Computed values

Q: What does r²SCAN give for a Si dangling bond (backed by three N) with added F near the interface of Si3N4 on the polar faces of Al0.25Ga0.75N (1.0 Å into the amorphous Si3N4 from interface 2, the N face, (000-1), of Al0.25Ga0.75N against Si3N4) (remark: one site in one model; the site was built around H, so may be tight; a lower structure may be missing; not checked against measurements)?
A: The ΔE_rxn for passivation at E_F = (E_C + E_V)/2 of Al0.25Ga0.75N (molecular F2 reservoir, negative = exothermic) is -4.81 eV and the defect passivation reaction energy from HF evolving 1/2 H2, exothermic negative, E_F at midgap of Al0.25Ga0.75N is -1.99 eV.